Computed values

ScTaAl (space group P4/nmm, no. 129) | r2SCAN | real part of the dielectric function at 633 nm -3.4 | imaginary part of the dielectric constant at a wavelength of 633 nm 19